DFT results

* TlCdSbBr6 (space group P312), (11-20) surface, 7.1 Å film: HISS theoretical E_g 4.43 eV